Simulation summary

Formula & Symmetry & Case & Method & Remark & Result \\
\hline
TmAgF₄ & No. 63 & - & r²SCAN & 4f moments left out & net magnetization 0.00 μB per atom \\
GdAlWO₆ & No. 163 & - & r²SCAN+U & - & heat of formation -3.04 eV per atom \\
SmGaSb₂ & No. 20 & compare: mixture & LDA against the same mixture & - & LDA decomposition energy (compound minus competing-phase mixture) -13 meV per atom \\
YIrGa & No. 189 & - & r²SCAN & - & cell volume per atom 19.0 Å³ per atom \\
technetium mononitride & No. 160 & - & r²SCAN & - & shear modulus 78 GPa; modulus of elasticity 213 GPa \\
LiBeBO₃ & No. 2 & - & HSE06 & - & calculated direct band gap 8.29 eV \\
LaYPd6 & P63/mmc & - & r²SCAN & - & density 10.01 g/cc; formation energy ΔE_cp relative to the most competing phases 33 meV per atom; cohesion energy 4.90 eV per atom; total DOS at the Fermi energy 0.37 per eV per atom \\
Ra₂Sn & No. 62 & - & HSE06 & - & calculated band gap 0.24 eV \\
MoGaB & No. 65 & - & r²SCAN & - & incompressibility 174 GPa \\
Na₅Fe₂OsO₈ & No. 2 & - & r²SCAN & - & density 5.19 g/cc; cohesion energy 4.48 eV per atom \\
YOsIrB₂ & No. 43 & - & GGA-PBE & - & net magnetization 0.00 μB per atom \\
CsLiBr2 & P4/nmm & - & DD-r²SCANH with spin-orbit coupling & - & DD-r2SCANH minimum direct gap minus fundamental gap 0.16 eV \\
ScTa₂C₃ & No. 139 & - & r²SCAN & - & heat of formation -0.79 eV per atom \\
LiLuO₂ & No. 156 & - & r²SCANh & - & net magnetization 0.00 μB per atom \\
Li2ZnCl4 & I-4 & - & DD-r²SCANH with spin-orbit coupling & - & DD-r2SCANH minimum direct gap minus fundamental gap 0.00 eV \\
CaS·2H₂O & No. 99 & compare: mixture & PBEsol against the same mixture & - & PBEsol decomposition energy ΔE_decomp (compound minus competing-phase mixture) 69 meV per atom \\
LiScBr₄ & No. 26 & - & DD-r²SCANH with spin-orbit coupling & - & calculated band gap 4.58 eV \\
LaIr₂P₂ & No. 129 & - & r²SCAN & - & cell volume per atom 17.0 Å³ per atom \\
LaPtAl & P-6m2 & - & r²SCAN & - & net magnetization 0.00 μB per atom \\
MgI2O8 & C2/c & - & r²SCAN & - & density 4.94 g/cc; formation energy ΔE_cp relative to the most competing phases 187 meV per atom; cohesion energy 3.07 eV per atom \\
RbBiCdF6 & P-6 & - & r²SCAN & - & density 6.70 g/cc; formation energy ΔE_cp relative to the most competing phases 34 meV per atom; cohesion energy 3.69 eV per atom \\
RbTlBr3 & P21/c & - & r²SCAN+rVV10 & - & net magnetization 0.00 μB per atom \\
SrLaNiFeO₆ & No. 146 & - & r²SCAN+U & - & heat of formation -2.36 eV per atom \\
CrOBr & Pmmn & - & r²SCAN & the magnetic order is undecided & maximum on-site magnetic moment 2.45 μB; saturation magnetization 0.65 T; energy of the lowest non-ferromagnetic order relative to the ferromagnetic state 0.0 meV per magnetic atom \\